Relaxed structures from a DFT study of an adlayer of chd on Ir(100)

They can include metastable forms and reference structures, such as a clean host or a free molecule. Learned potentials proposed many of the starting structures, and made any amorphous part.

A slab (C12H16Ir125), relaxed in rev-vdW-DF2 with the first 75 atoms held:
153
Lattice="13.643 0 0 0 13.643 0 0 0 27.5" pbc="T T F"
Ir 0 0 6
Ir 2.729 0 6
Ir 5.457 0 6
Ir 8.186 0 6
Ir 10.914 0 6
Ir 0 2.729 6
Ir 2.729 2.729 6
Ir 5.457 2.729 6
Ir 8.186 2.729 6
Ir 10.914 2.729 6
Ir 0 5.457 6
Ir 2.729 5.457 6
Ir 5.457 5.457 6
Ir 8.186 5.457 6
Ir 10.914 5.457 6
Ir 0 8.186 6
Ir 2.729 8.186 6
Ir 5.457 8.186 6
Ir 8.186 8.186 6
Ir 10.914 8.186 6
Ir 0 10.914 6
Ir 2.729 10.914 6
Ir 5.457 10.914 6
Ir 8.186 10.914 6
Ir 10.914 10.914 6
Ir 1.364 1.364 7.929
Ir 4.093 1.364 7.929
Ir 6.822 1.364 7.929
Ir 9.55 1.364 7.929
Ir 12.279 1.364 7.929
Ir 1.364 4.093 7.929
Ir 4.093 4.093 7.929
Ir 6.822 4.093 7.929
Ir 9.55 4.093 7.929
Ir 12.279 4.093 7.929
Ir 1.364 6.822 7.929
Ir 4.093 6.822 7.929
Ir 6.822 6.822 7.929
Ir 9.55 6.822 7.929
Ir 12.279 6.822 7.929
Ir 1.364 9.55 7.929
Ir 4.093 9.55 7.929
Ir 6.822 9.55 7.929
Ir 9.55 9.55 7.929
Ir 12.279 9.55 7.929
Ir 1.364 12.279 7.929
Ir 4.093 12.279 7.929
Ir 6.822 12.279 7.929
Ir 9.55 12.279 7.929
Ir 12.279 12.279 7.929
Ir 0 0 9.859
Ir 2.729 0 9.859
Ir 5.457 0 9.859
Ir 8.186 0 9.859
Ir 10.914 0 9.859
Ir 0 2.729 9.859
Ir 2.729 2.729 9.859
Ir 5.457 2.729 9.859
Ir 8.186 2.729 9.859
Ir 10.914 2.729 9.859
Ir 0 5.457 9.859
Ir 2.729 5.457 9.859
Ir 5.457 5.457 9.859
Ir 8.186 5.457 9.859
Ir 10.914 5.457 9.859
Ir 0 8.186 9.859
Ir 2.729 8.186 9.859
Ir 5.457 8.186 9.859
Ir 8.186 8.186 9.859
Ir 10.914 8.186 9.859
Ir 0 10.914 9.859
Ir 2.729 10.914 9.859
Ir 5.457 10.914 9.859
Ir 8.186 10.914 9.859
Ir 10.914 10.914 9.859
Ir 1.36 1.363 11.821
Ir 4.082 1.361 11.81
Ir 6.817 1.371 11.817
Ir 9.556 1.363 11.801
Ir 12.283 1.365 11.809
Ir 1.357 4.095 11.818
Ir 4.097 4.092 11.797
Ir 6.818 4.09 11.835
Ir 9.553 4.093 11.802
Ir 12.281 4.092 11.807
Ir 1.366 6.818 11.824
Ir 4.089 6.826 11.831
Ir 6.815 6.816 11.831
Ir 9.55 6.827 11.819
Ir 12.281 6.82 11.806
Ir 1.36 9.548 11.804
Ir 9.552 9.549 11.839
Ir 12.276 9.55 11.807
Ir 4.086 9.552 11.817
Ir 6.835 9.552 11.795
Ir 1.36 12.278 11.803
Ir 4.088 12.274 11.815
Ir 6.824 12.283 11.807
Ir 9.552 12.275 11.821
Ir 12.277 12.281 11.807
Ir 8.19 0.025 13.619
Ir 10.917 0.001 13.63
Ir 8.205 2.727 13.633
Ir 10.912 2.727 13.629
Ir 13.626 2.729 13.631
Ir 8.207 5.437 13.624
Ir 10.916 5.458 13.63
Ir 13.626 5.456 13.634
Ir 0 8.184 13.631
Ir 2.71 8.202 13.637
Ir 10.934 8.183 13.635
Ir 0 10.916 13.63
Ir 2.708 10.915 13.632
Ir 10.934 10.916 13.633
Ir 0 13.641 13.631
Ir 2.724 13.625 13.628
Ir 5.455 13.634 13.617
Ir 2.741 2.741 13.66
Ir 5.443 2.703 13.674
Ir 2.747 5.436 13.677
Ir 5.441 5.458 13.68
Ir 5.477 8.229 13.664
Ir 8.177 8.17 13.677
Ir 5.478 10.907 13.664
Ir 8.178 10.939 13.667
C 3.433 3.3 15.64
C 6.192 8.851 15.639
C 6.207 10.343 15.641
C 4.768 2.626 15.715
C 3.461 4.79 15.652
C 4.814 5.423 15.734
C 7.531 8.184 15.723
C 7.555 10.985 15.718
H 4.641 1.551 15.911
H 7.458 12.06 15.935
H 4.708 6.486 15.983
H 7.412 7.116 15.951
H 2.633 2.857 16.256
H 6.862 5.08 16.348
H 2.674 5.253 16.271
H 5.401 8.425 16.279
H 5.419 10.802 16.26
H 9.589 10.718 16.392
H 6.758 2.772 16.54
H 9.547 8.387 16.468
C 5.849 4.76 16.645
C 8.583 10.346 16.645
C 5.767 3.229 16.692
C 8.55 8.811 16.669
H 5.438 2.914 17.701
H 5.69 5.169 17.661
H 8.277 8.47 17.687
H 8.371 10.732 17.661

A slab (C18H24Ir125), relaxed in rev-vdW-DF2 with the first 75 atoms held:
167
Lattice="13.643 0 0 0 13.643 0 0 0 27.5" pbc="T T F"
Ir 0 0 6
Ir 2.729 0 6
Ir 5.457 0 6
Ir 8.186 0 6
Ir 10.914 0 6
Ir 0 2.729 6
Ir 2.729 2.729 6
Ir 5.457 2.729 6
Ir 8.186 2.729 6
Ir 10.914 2.729 6
Ir 0 5.457 6
Ir 2.729 5.457 6
Ir 5.457 5.457 6
Ir 8.186 5.457 6
Ir 10.914 5.457 6
Ir 0 8.186 6
Ir 2.729 8.186 6
Ir 5.457 8.186 6
Ir 8.186 8.186 6
Ir 10.914 8.186 6
Ir 0 10.914 6
Ir 2.729 10.914 6
Ir 5.457 10.914 6
Ir 8.186 10.914 6
Ir 10.914 10.914 6
Ir 1.364 1.364 7.929
Ir 4.093 1.364 7.929
Ir 6.822 1.364 7.929
Ir 9.55 1.364 7.929
Ir 12.279 1.364 7.929
Ir 1.364 4.093 7.929
Ir 4.093 4.093 7.929
Ir 6.822 4.093 7.929
Ir 9.55 4.093 7.929
Ir 12.279 4.093 7.929
Ir 1.364 6.822 7.929
Ir 4.093 6.822 7.929
Ir 6.822 6.822 7.929
Ir 9.55 6.822 7.929
Ir 12.279 6.822 7.929
Ir 1.364 9.55 7.929
Ir 4.093 9.55 7.929
Ir 6.822 9.55 7.929
Ir 9.55 9.55 7.929
Ir 12.279 9.55 7.929
Ir 1.364 12.279 7.929
Ir 4.093 12.279 7.929
Ir 6.822 12.279 7.929
Ir 9.55 12.279 7.929
Ir 12.279 12.279 7.929
Ir 0 0 9.859
Ir 2.729 0 9.859
Ir 5.457 0 9.859
Ir 8.186 0 9.859
Ir 10.914 0 9.859
Ir 0 2.729 9.859
Ir 2.729 2.729 9.859
Ir 5.457 2.729 9.859
Ir 8.186 2.729 9.859
Ir 10.914 2.729 9.859
Ir 0 5.457 9.859
Ir 2.729 5.457 9.859
Ir 5.457 5.457 9.859
Ir 8.186 5.457 9.859
Ir 10.914 5.457 9.859
Ir 0 8.186 9.859
Ir 2.729 8.186 9.859
Ir 5.457 8.186 9.859
Ir 8.186 8.186 9.859
Ir 10.914 8.186 9.859
Ir 0 10.914 9.859
Ir 2.729 10.914 9.859
Ir 5.457 10.914 9.859
Ir 8.186 10.914 9.859
Ir 10.914 10.914 9.859
Ir 1.368 1.356 11.828
Ir 4.091 1.365 11.811
Ir 6.818 1.359 11.816
Ir 9.544 1.362 11.812
Ir 12.28 1.377 11.795
Ir 1.36 4.093 11.812
Ir 4.093 4.098 11.799
Ir 6.824 4.098 11.799
Ir 9.552 4.093 11.818
Ir 12.279 4.095 11.833
Ir 1.36 6.822 11.812
Ir 4.093 6.816 11.799
Ir 6.824 6.817 11.799
Ir 9.551 6.821 11.818
Ir 12.279 6.819 11.833
Ir 4.091 9.549 11.811
Ir 12.28 9.538 11.795
Ir 1.368 9.558 11.828
Ir 6.818 9.555 11.816
Ir 9.544 9.552 11.812
Ir 1.354 12.279 11.841
Ir 4.104 12.279 11.79
Ir 6.819 12.279 11.825
Ir 9.554 12.279 11.834
Ir 12.276 12.279 11.824
Ir 8.185 -0.001 13.637
Ir 2.75 2.748 13.619
Ir 8.164 2.731 13.62
Ir 5.459 2.752 13.617
Ir 0.004 5.457 13.639
Ir 2.726 5.457 13.629
Ir 5.459 5.457 13.627
Ir 8.185 5.457 13.631
Ir 10.911 5.457 13.639
Ir 2.75 8.166 13.619
Ir 5.459 8.162 13.617
Ir 8.164 8.184 13.62
Ir 8.185 10.915 13.637
Ir 5.448 0.019 13.671
Ir 10.929 0.04 13.67
Ir 13.606 0.036 13.674
Ir 0.021 2.721 13.674
Ir 10.894 2.723 13.672
Ir 0.021 8.193 13.674
Ir 10.894 8.192 13.671
Ir 2.765 10.935 13.67
Ir 5.448 10.895 13.672
Ir 10.929 10.874 13.671
Ir 13.606 10.878 13.674
Ir 2.765 13.623 13.67
C 13.016 0.745 15.65
C 11.521 0.752 15.649
C 11.521 10.161 15.65
C 13.016 10.17 15.649
C 3.468 11.531 15.645
C 3.469 13.027 15.646
C 4.816 0.035 15.725
C 0.032 2.088 15.727
C 10.873 2.099 15.727
C 0.033 8.828 15.727
C 10.875 8.813 15.728
C 4.814 10.877 15.725
H 4.71 1.108 15.944
H 1.105 1.979 15.949
H 9.8 1.995 15.947
H 1.106 8.939 15.948
H 9.802 8.915 15.948
H 4.706 9.804 15.943
H 11.065 10.945 16.278
H 13.457 10.958 16.285
H 2.684 11.084 16.282
H 2.686 13.475 16.282
H 11.066 13.61 16.277
H 13.458 13.601 16.285
H 11.112 4.119 16.445
H 13.445 4.114 16.431
H 11.126 6.788 16.425
H 6.834 11.107 16.446
H 6.84 13.438 16.431
H 13.459 6.808 16.451
C 11.51 3.115 16.669
C 13.046 3.114 16.665
C 11.513 7.793 16.664
C 13.049 7.807 16.671
C 5.831 11.509 16.668
C 5.837 13.045 16.664
H 11.149 2.867 17.687
H 13.412 2.874 17.683
H 11.142 8.025 17.681
H 13.405 8.062 17.689
H 5.579 11.149 17.685
H 5.597 13.413 17.681

A slab (C18H24Ir125), relaxed in rev-vdW-DF2 with the first 75 atoms held:
167
Lattice="13.643 0 0 0 13.643 0 0 0 27.5" pbc="T T F"
Ir 0 0 6
Ir 2.729 0 6
Ir 5.457 0 6
Ir 8.186 0 6
Ir 10.914 0 6
Ir 0 2.729 6
Ir 2.729 2.729 6
Ir 5.457 2.729 6
Ir 8.186 2.729 6
Ir 10.914 2.729 6
Ir 0 5.457 6
Ir 2.729 5.457 6
Ir 5.457 5.457 6
Ir 8.186 5.457 6
Ir 10.914 5.457 6
Ir 0 8.186 6
Ir 2.729 8.186 6
Ir 5.457 8.186 6
Ir 8.186 8.186 6
Ir 10.914 8.186 6
Ir 0 10.914 6
Ir 2.729 10.914 6
Ir 5.457 10.914 6
Ir 8.186 10.914 6
Ir 10.914 10.914 6
Ir 1.364 1.364 7.929
Ir 4.093 1.364 7.929
Ir 6.822 1.364 7.929
Ir 9.55 1.364 7.929
Ir 12.279 1.364 7.929
Ir 1.364 4.093 7.929
Ir 4.093 4.093 7.929
Ir 6.822 4.093 7.929
Ir 9.55 4.093 7.929
Ir 12.279 4.093 7.929
Ir 1.364 6.822 7.929
Ir 4.093 6.822 7.929
Ir 6.822 6.822 7.929
Ir 9.55 6.822 7.929
Ir 12.279 6.822 7.929
Ir 1.364 9.55 7.929
Ir 4.093 9.55 7.929
Ir 6.822 9.55 7.929
Ir 9.55 9.55 7.929
Ir 12.279 9.55 7.929
Ir 1.364 12.279 7.929
Ir 4.093 12.279 7.929
Ir 6.822 12.279 7.929
Ir 9.55 12.279 7.929
Ir 12.279 12.279 7.929
Ir 0 0 9.859
Ir 2.729 0 9.859
Ir 5.457 0 9.859
Ir 8.186 0 9.859
Ir 10.914 0 9.859
Ir 0 2.729 9.859
Ir 2.729 2.729 9.859
Ir 5.457 2.729 9.859
Ir 8.186 2.729 9.859
Ir 10.914 2.729 9.859
Ir 0 5.457 9.859
Ir 2.729 5.457 9.859
Ir 5.457 5.457 9.859
Ir 8.186 5.457 9.859
Ir 10.914 5.457 9.859
Ir 0 8.186 9.859
Ir 2.729 8.186 9.859
Ir 5.457 8.186 9.859
Ir 8.186 8.186 9.859
Ir 10.914 8.186 9.859
Ir 0 10.914 9.859
Ir 2.729 10.914 9.859
Ir 5.457 10.914 9.859
Ir 8.186 10.914 9.859
Ir 10.914 10.914 9.859
Ir 1.363 1.366 11.814
Ir 4.089 1.363 11.803
Ir 6.817 1.371 11.816
Ir 9.553 1.365 11.8
Ir 12.277 1.365 11.803
Ir 1.36 4.091 11.812
Ir 4.102 4.09 11.792
Ir 6.817 4.091 11.835
Ir 9.55 4.091 11.801
Ir 12.275 4.091 11.801
Ir 1.371 6.813 11.83
Ir 4.09 6.83 11.843
Ir 6.814 6.814 11.829
Ir 9.55 6.823 11.814
Ir 12.282 6.822 11.816
Ir 1.35 9.549 11.793
Ir 9.555 9.55 11.832
Ir 12.276 9.548 11.833
Ir 4.092 9.553 11.824
Ir 6.838 9.551 11.792
Ir 1.363 12.281 11.809
Ir 4.089 12.27 11.828
Ir 6.822 12.284 11.807
Ir 9.552 12.278 11.816
Ir 12.279 12.279 11.818
Ir 2.727 0 13.63
Ir 8.19 0.025 13.618
Ir 10.915 0.001 13.631
Ir 13.642 0.022 13.62
Ir 8.203 2.727 13.632
Ir 10.912 2.727 13.628
Ir 13.625 2.728 13.629
Ir 8.207 5.437 13.624
Ir 13.623 5.432 13.623
Ir 10.914 5.458 13.63
Ir 10.915 8.181 13.64
Ir 10.914 10.918 13.639
Ir 5.455 13.636 13.618
Ir 2.742 2.739 13.658
Ir 5.445 2.704 13.676
Ir 2.749 5.417 13.675
Ir 5.441 5.459 13.684
Ir 0.008 8.163 13.676
Ir 2.691 8.221 13.671
Ir 5.497 8.23 13.666
Ir 8.181 8.169 13.674
Ir 0.007 10.934 13.671
Ir 2.688 10.899 13.671
Ir 5.498 10.906 13.666
Ir 8.182 10.94 13.668
C 3.431 3.295 15.64
C 1.989 8.807 15.647
C 6.207 8.847 15.642
C 1.976 10.302 15.65
C 6.216 10.341 15.642
C 4.769 2.629 15.717
C 3.451 4.788 15.652
C 4.804 5.424 15.735
C 0.647 8.145 15.727
C 7.549 8.186 15.725
C 0.627 10.947 15.728
C 7.563 10.986 15.722
H 4.649 1.552 15.912
H 0.759 7.072 15.946
H 7.462 12.061 15.936
H 4.697 6.488 15.982
H 7.435 7.118 15.957
H 0.728 12.019 15.951
H 2.634 2.85 16.259
H 2.667 5.239 16.285
H 2.776 8.368 16.286
H 5.423 8.417 16.29
H 2.759 10.76 16.277
H 5.432 10.796 16.271
H 6.846 5.095 16.375
H 9.573 8.413 16.436
H 9.582 10.747 16.442
H 12.235 10.674 16.389
H 6.757 2.786 16.547
H 12.281 8.342 16.488
C 5.762 3.235 16.699
C 5.833 4.767 16.658
C 8.572 8.815 16.666
C 13.278 8.77 16.681
C 13.24 10.306 16.654
C 8.578 10.351 16.666
H 5.432 2.913 17.707
H 5.657 5.17 17.675
H 13.561 8.433 17.698
H 8.328 8.452 17.684
H 8.331 10.716 17.683
H 13.444 10.694 17.671

A slab (C18H24Ir125), relaxed in rev-vdW-DF2 with the first 75 atoms held:
167
Lattice="13.643 0 0 0 13.643 0 0 0 27.5" pbc="T T F"
Ir 0 0 6
Ir 2.729 0 6
Ir 5.457 0 6
Ir 8.186 0 6
Ir 10.914 0 6
Ir 0 2.729 6
Ir 2.729 2.729 6
Ir 5.457 2.729 6
Ir 8.186 2.729 6
Ir 10.914 2.729 6
Ir 0 5.457 6
Ir 2.729 5.457 6
Ir 5.457 5.457 6
Ir 8.186 5.457 6
Ir 10.914 5.457 6
Ir 0 8.186 6
Ir 2.729 8.186 6
Ir 5.457 8.186 6
Ir 8.186 8.186 6
Ir 10.914 8.186 6
Ir 0 10.914 6
Ir 2.729 10.914 6
Ir 5.457 10.914 6
Ir 8.186 10.914 6
Ir 10.914 10.914 6
Ir 1.364 1.364 7.929
Ir 4.093 1.364 7.929
Ir 6.822 1.364 7.929
Ir 9.55 1.364 7.929
Ir 12.279 1.364 7.929
Ir 1.364 4.093 7.929
Ir 4.093 4.093 7.929
Ir 6.822 4.093 7.929
Ir 9.55 4.093 7.929
Ir 12.279 4.093 7.929
Ir 1.364 6.822 7.929
Ir 4.093 6.822 7.929
Ir 6.822 6.822 7.929
Ir 9.55 6.822 7.929
Ir 12.279 6.822 7.929
Ir 1.364 9.55 7.929
Ir 4.093 9.55 7.929
Ir 6.822 9.55 7.929
Ir 9.55 9.55 7.929
Ir 12.279 9.55 7.929
Ir 1.364 12.279 7.929
Ir 4.093 12.279 7.929
Ir 6.822 12.279 7.929
Ir 9.55 12.279 7.929
Ir 12.279 12.279 7.929
Ir 0 0 9.859
Ir 2.729 0 9.859
Ir 5.457 0 9.859
Ir 8.186 0 9.859
Ir 10.914 0 9.859
Ir 0 2.729 9.859
Ir 2.729 2.729 9.859
Ir 5.457 2.729 9.859
Ir 8.186 2.729 9.859
Ir 10.914 2.729 9.859
Ir 0 5.457 9.859
Ir 2.729 5.457 9.859
Ir 5.457 5.457 9.859
Ir 8.186 5.457 9.859
Ir 10.914 5.457 9.859
Ir 0 8.186 9.859
Ir 2.729 8.186 9.859
Ir 5.457 8.186 9.859
Ir 8.186 8.186 9.859
Ir 10.914 8.186 9.859
Ir 0 10.914 9.859
Ir 2.729 10.914 9.859
Ir 5.457 10.914 9.859
Ir 8.186 10.914 9.859
Ir 10.914 10.914 9.859
Ir 1.36 1.361 11.836
Ir 4.08 1.37 11.81
Ir 6.817 1.362 11.812
Ir 9.557 1.363 11.813
Ir 12.286 1.368 11.815
Ir 1.366 4.094 11.797
Ir 4.09 4.098 11.815
Ir 6.822 4.091 11.806
Ir 9.546 4.098 11.815
Ir 12.28 4.093 11.8
Ir 1.367 6.822 11.797
Ir 4.087 6.82 11.815
Ir 6.834 6.819 11.793
Ir 9.546 6.82 11.831
Ir 12.278 6.82 11.8
Ir 4.088 9.543 11.832
Ir 9.551 9.547 11.829
Ir 12.286 9.547 11.813
Ir 1.367 9.558 11.839
Ir 6.814 9.553 11.826
Ir 1.363 12.277 11.825
Ir 4.099 12.28 11.793
Ir 6.819 12.282 11.829
Ir 9.552 12.279 11.826
Ir 12.269 12.279 11.794
Ir 8.185 0.003 13.637
Ir 0.002 2.749 13.632
Ir 2.725 2.75 13.631
Ir 5.456 2.739 13.616
Ir 8.187 2.704 13.62
Ir 10.916 2.752 13.62
Ir 0.002 5.457 13.627
Ir 2.708 5.457 13.631
Ir 10.932 5.455 13.631
Ir 0.002 8.168 13.632
Ir 2.71 8.167 13.638
Ir 10.932 8.163 13.623
Ir 8.188 10.934 13.629
Ir 5.447 0.027 13.673
Ir 10.922 0.02 13.669
Ir 8.177 5.434 13.668
Ir 5.479 5.466 13.663
Ir 5.476 8.141 13.663
Ir 8.176 8.202 13.678
Ir 2.768 10.937 13.68
Ir 5.446 10.912 13.679
Ir 10.923 10.892 13.673
Ir 13.605 10.935 13.67
Ir 2.76 13.629 13.662
Ir 13.602 13.624 13.671
C 6.207 6.03 15.641
C 6.19 7.522 15.64
C 12.891 11.529 15.647
C 12.882 13.023 15.649
C 3.448 13.073 15.642
C 11.536 0.028 15.727
C 4.782 0.106 15.718
C 7.556 5.39 15.72
C 7.528 8.191 15.724
C 11.55 10.868 15.727
C 4.836 10.953 15.738
C 3.479 11.581 15.656
H 4.654 1.182 15.913
H 7.46 4.316 15.937
H 11.668 9.796 15.948
H 11.64 1.1 15.953
H 7.405 9.258 15.956
H 4.732 9.89 15.99
H 5.418 5.57 16.261
H 5.398 7.946 16.28
H 0.038 11.082 16.274
H 2.701 11.117 16.285
H 6.884 11.313 16.334
H 0.025 13.479 16.275
H 2.653 13.514 16.267
H 9.585 5.657 16.408
H 9.5 13.405 16.389
H 9.545 7.984 16.469
H 9.535 11.077 16.471
C 5.871 11.619 16.648
H 6.761 13.618 16.569
C 8.578 6.031 16.655
C 8.546 7.566 16.674
C 10.534 11.496 16.675
C 10.504 13.032 16.652
C 5.773 13.149 16.705
H 8.356 5.65 17.671
H 8.275 7.911 17.692
H 5.729 11.202 17.664
H 10.805 11.153 17.694
H 10.711 13.416 17.67
H 5.426 13.453 17.713

A slab (C18H24Ir125), relaxed in rev-vdW-DF2 with the first 75 atoms held:
167
Lattice="13.643 0 0 0 13.643 0 0 0 27.5" pbc="T T F"
Ir 0 0 6
Ir 2.729 0 6
Ir 5.457 0 6
Ir 8.186 0 6
Ir 10.914 0 6
Ir 0 2.729 6
Ir 2.729 2.729 6
Ir 5.457 2.729 6
Ir 8.186 2.729 6
Ir 10.914 2.729 6
Ir 0 5.457 6
Ir 2.729 5.457 6
Ir 5.457 5.457 6
Ir 8.186 5.457 6
Ir 10.914 5.457 6
Ir 0 8.186 6
Ir 2.729 8.186 6
Ir 5.457 8.186 6
Ir 8.186 8.186 6
Ir 10.914 8.186 6
Ir 0 10.914 6
Ir 2.729 10.914 6
Ir 5.457 10.914 6
Ir 8.186 10.914 6
Ir 10.914 10.914 6
Ir 1.364 1.364 7.929
Ir 4.093 1.364 7.929
Ir 6.822 1.364 7.929
Ir 9.55 1.364 7.929
Ir 12.279 1.364 7.929
Ir 1.364 4.093 7.929
Ir 4.093 4.093 7.929
Ir 6.822 4.093 7.929
Ir 9.55 4.093 7.929
Ir 12.279 4.093 7.929
Ir 1.364 6.822 7.929
Ir 4.093 6.822 7.929
Ir 6.822 6.822 7.929
Ir 9.55 6.822 7.929
Ir 12.279 6.822 7.929
Ir 1.364 9.55 7.929
Ir 4.093 9.55 7.929
Ir 6.822 9.55 7.929
Ir 9.55 9.55 7.929
Ir 12.279 9.55 7.929
Ir 1.364 12.279 7.929
Ir 4.093 12.279 7.929
Ir 6.822 12.279 7.929
Ir 9.55 12.279 7.929
Ir 12.279 12.279 7.929
Ir 0 0 9.859
Ir 2.729 0 9.859
Ir 5.457 0 9.859
Ir 8.186 0 9.859
Ir 10.914 0 9.859
Ir 0 2.729 9.859
Ir 2.729 2.729 9.859
Ir 5.457 2.729 9.859
Ir 8.186 2.729 9.859
Ir 10.914 2.729 9.859
Ir 0 5.457 9.859
Ir 2.729 5.457 9.859
Ir 5.457 5.457 9.859
Ir 8.186 5.457 9.859
Ir 10.914 5.457 9.859
Ir 0 8.186 9.859
Ir 2.729 8.186 9.859
Ir 5.457 8.186 9.859
Ir 8.186 8.186 9.859
Ir 10.914 8.186 9.859
Ir 0 10.914 9.859
Ir 2.729 10.914 9.859
Ir 5.457 10.914 9.859
Ir 8.186 10.914 9.859
Ir 10.914 10.914 9.859
Ir 1.367 1.361 11.805
Ir 4.096 1.368 11.816
Ir 6.821 1.359 11.834
Ir 9.537 1.366 11.793
Ir 12.279 1.372 11.82
Ir 1.377 4.093 11.795
Ir 4.095 4.098 11.833
Ir 6.82 4.09 11.818
Ir 9.548 4.098 11.81
Ir 12.274 4.088 11.826
Ir 1.357 6.827 11.83
Ir 4.09 6.818 11.818
Ir 6.818 6.824 11.8
Ir 9.556 6.828 11.818
Ir 12.281 6.819 11.825
Ir 4.093 9.548 11.802
Ir 9.546 9.544 11.812
Ir 12.287 9.55 11.792
Ir 1.36 9.554 11.835
Ir 6.818 9.551 11.802
Ir 1.358 12.27 11.815
Ir 4.099 12.277 11.797
Ir 6.825 12.281 11.819
Ir 9.552 12.276 11.825
Ir 12.269 12.283 11.821
Ir 0.015 0.01 13.619
Ir 5.457 2.728 13.639
Ir 5.474 5.46 13.635
Ir 8.184 5.482 13.621
Ir 10.9 5.459 13.637
Ir 2.748 8.206 13.623
Ir 5.459 8.184 13.63
Ir 8.167 8.186 13.632
Ir 2.747 10.916 13.632
Ir 5.452 10.915 13.629
Ir 8.167 10.891 13.621
Ir 2.734 13.617 13.618
Ir 5.441 13.64 13.635
Ir 10.893 0.037 13.667
Ir 0.04 2.735 13.667
Ir 2.724 2.706 13.668
Ir 8.193 2.747 13.672
Ir 10.875 2.716 13.671
Ir 0.019 5.413 13.668
Ir 2.721 5.475 13.676
Ir 10.935 8.206 13.675
Ir 13.629 8.185 13.682
Ir 10.928 10.884 13.658
Ir 13.628 10.94 13.677
Ir 8.196 13.621 13.675
C 10.184 0.628 15.644
C 10.167 2.124 15.648
C 0.756 3.296 15.643
C 0.735 4.789 15.641
C 11.611 10.336 15.639
C 2.109 2.66 15.722
C 8.816 2.764 15.727
C 2.072 5.459 15.722
C 13.002 8.218 15.735
C 11.645 8.844 15.653
C 12.946 11.013 15.715
C 8.844 13.607 15.722
H 2.015 1.584 15.937
H 8.914 3.838 15.949
H 1.952 6.527 15.95
H 12.821 12.089 15.911
H 8.958 12.534 15.94
H 12.9 7.154 15.982
H 10.973 0.192 16.281
H 10.948 2.582 16.277
H 13.62 2.835 16.273
H 13.588 5.212 16.286
H 10.862 8.378 16.274
H 10.815 10.769 16.269
H 6.79 2.5 16.418
H 4.133 2.928 16.416
H 1.402 8.567 16.363
H 6.824 0.169 16.456
H 4.091 5.259 16.462
H 1.289 10.874 16.552
C 7.822 0.585 16.669
C 7.797 2.121 16.66
C 3.125 3.303 16.659
C 3.094 4.839 16.67
C 0.386 8.883 16.653
C 0.299 10.415 16.699
H 8.085 0.233 17.686
H 8.022 2.495 17.678
H 2.9 2.926 17.675
H 2.826 5.189 17.687
H 0.222 8.475 17.669
H 13.606 10.728 17.708
